Calculated properties

Within r2SCAN+U+rVV10, monoclinic MnNbCl6 [C2/c] is found to have a quadrupole coupling size (Nb) of 87.9 MHz and a highest NQR line (Nb) of 14.7 MHz.
Within r²SCAN, monoclinic GaAsO4·H2O [C2/c] is found to have a quadrupole coupling size (H) of 0.167 MHz, a highest NQR line (H) of 0.128 MHz, a field gradient Vzz (As) of -2.62 ×10²¹ V/m², a field gradient's asymmetry (As) of 0.33, a quadrupole coupling size (As) of 19.7 MHz and a highest NQR line (As) of 10.0 MHz.
Within r2SCAN+U, trigonal NaZnCrCl6 [P-31c] is found to have a quadrupole coupling size (Zn) of 1.53 MHz, a highest NQR line (Zn) of 0.459 MHz, a field gradient Vzz (Cr) of 0.109 ×10²¹ V/m², a field gradient's asymmetry (Cr) of 0.06, a quadrupole coupling size (Cr) of 0.397 MHz and a highest NQR line (Cr) of 0.198 MHz.
monoclinic BaCa2PbI8 [P2/m] was studied in r2SCAN+rVV10, where its quadrupole coupling size (Ca) equals 0.445 MHz, its highest NQR line (Ca) equals 0.088 MHz, its field gradient Vzz (Pb) equals 7.40 ×10²¹ V/m² and its field gradient's asymmetry (Pb) equals 0.46.